diamond cubic silicon [Fd3̄m], substitutional zinc atom next to a substitutional aluminum atom (Zn_{Si}–Al_{Si}), charge 0, spin 1/2, about Cs symmetry, nucleus: Si with 3 Si at 2.34 to 2.37 Å and 1 Al at 2.41 Å, 4.52 Å from the atom with the most spin, mean of 2 alike
functional: PBEsol on HSE06 geometries
remark: the cell is far too small for this state; the isotropic part lacks core polarization
isotropic ²⁹Si hyperfine coupling a: -3.50 MHz
axial ²⁹Si hyperfine coupling b (A∥ = a + 2b): -3.13 MHz

3C-silicon carbide, nitrogen at an interstitial site (Nᵢ), 3C polytype, charge 0, spin 1/2, about C2v symmetry, nucleus: Si with 4 C at 1.85 to 1.89 Å, 4.41 Å from the atom with the most spin, mean of 4 alike
functional: r2SCAN on HSE06 geometries
remark: the isotropic part lacks core polarization
isotropic ²⁹Si hyperfine coupling a: -9.18 MHz
axial ²⁹Si hyperfine coupling b (A∥ = a + 2b): -1.19 MHz